Simulation summary

- Mn₂CoNi in Cmmm, no. 65: PBEsol average DOS within approximately ±0.4 eV of the Fermi level 1.441 states/eV per atom, degree of spin polarisation around EF 26.33 %, maximum local spin moment 1.021 Bohr magnetons
- SmOBr in P4/nmm, no. 129: rev-vdW-DF2 (remark: doubtful: the average over energy may be far from the value at the Fermi level itself, and can even change the other way) average DOS within approximately ±0.4 eV of the Fermi level 2.026 states/eV per atom
- CaUSi₄ in Pmma, no. 51, 2:2 superlattice: PBEsol (remark: not the ground state) average DOS within approximately ±0.4 eV of the Fermi level 1.139 states/eV per atom, degree of spin polarisation around EF 31.17 %, Voigt–Reuss–Hill shear modulus 55.24 GPa, E_Hill 139.2 GPa, maximum local spin moment 1.184 Bohr magnetons, polycrystalline Poisson's ratio ν (Hill average) 0.260
- AlB₂ in P6/mmm, no. 191: LDA (VWN) average DOS within approximately ±0.4 eV of the Fermi level 0.125 states/eV per atom
- B2 NiGa in Pm-3m: LDA average DOS within approximately ±0.4 eV of the Fermi level 0.437 states/eV per atom
- PtPdSi in P4/nmm: r²SCAN average DOS within approximately ±0.4 eV of the Fermi level 0.215 states/eV per atom
- TiN in P-62m, no. 189: LDA average DOS within approximately ±0.4 eV of the Fermi level 0.684 states/eV per atom
- Heusler VRu₂Si: PBEsol (remark: not the ground state) average DOS within approximately ±0.4 eV of the Fermi level 1.005 states/eV per atom, degree of spin polarisation around EF 47.45 %, maximum local spin moment 0.799 Bohr magnetons
- FePtNi₂ in I-4m2, no. 119: LDA average DOS within approximately ±0.4 eV of the Fermi level 1.116 states/eV per atom, degree of spin polarisation around EF -35.80 %, maximum local spin moment 2.907 Bohr magnetons
- Sr₂Pt₆BC in P4mm, no. 99, 1:1 superlattice: PBEsol average DOS within approximately ±0.4 eV of the Fermi level 0.282 states/eV per atom, Voigt–Reuss–Hill shear modulus 53.46 GPa, E_Hill 145.1 GPa, elastic modulus C11 221.0 GPa, elastic modulus C12 156.6 GPa, elastic modulus C13 130.4 GPa
- ZrCuGa in P6₃/mmc, no. 194: PBEsol average DOS within approximately ±0.4 eV of the Fermi level 0.709 states/eV per atom
- ZrTaV₂Ge₂ in P4mm, no. 99: PBEsol average DOS within approximately ±0.4 eV of the Fermi level 0.501 states/eV per atom
- ordered EuZnSi₀.₅Ge₀.₅ in P-6m2, no. 187, 1:1 superlattice: mBEEF average DOS within approximately ±0.4 eV of the Fermi level 1.858 states/eV per atom, degree of spin polarisation around EF 96.52 %, maximum local spin moment 6.673 Bohr magnetons
- CoNiInBi in Pmn21: PBEsol average DOS within approximately ±0.4 eV of the Fermi level 0.823 states/eV per atom
- Ta2NiRh in Pmm2, 1 + 1 superlattice: r²SCAN average DOS within approximately ±0.4 eV of the Fermi level 0.880 states/eV per atom
- TiMoMgC in P6₃mc, no. 186: OFR2 average DOS within approximately ±0.4 eV of the Fermi level 0.645 states/eV per atom
- A15 Ti₃Pt: r2SCAN+rVV10 average DOS within approximately ±0.4 eV of the Fermi level 1.165 states/eV per atom
- Nb₂Co₃Ru in R-3m, no. 166: PBEsol average DOS within approximately ±0.4 eV of the Fermi level 1.451 states/eV per atom, Voigt–Reuss–Hill shear modulus 117.4 GPa, E_Hill 307.0 GPa, elastic modulus C11 432.6 GPa, elastic modulus C12 178.5 GPa, elastic modulus C13 184.6 GPa
- TiPt₄ in R-3m, no. 166: r²SCAN average DOS within approximately ±0.4 eV of the Fermi level 0.984 states/eV per atom
- Ru₂Ge in Pnma, no. 62: r2SCAN+D3(BJ) average DOS within approximately ±0.4 eV of the Fermi level 0.810 states/eV per atom
- NbMoW6 in Pmmn, 2 + 2 superlattice: HSE06 average DOS within approximately ±0.4 eV of the Fermi level 0.316 states/eV per atom
- MgAlB₄ in P6/mmm, no. 191, 1:1 superlattice: LDA average DOS within approximately ±0.4 eV of the Fermi level 0.116 states/eV per atom
- Mg2RuAg in P4/mmm: r²SCAN average DOS within approximately ±0.4 eV of the Fermi level 0.484 states/eV per atom
- ordered PtIn₀.₅Ga₀.₅Si in P-4m2, no. 115, 1:1 superlattice: PBEsol average DOS within approximately ±0.4 eV of the Fermi level 0.334 states/eV per atom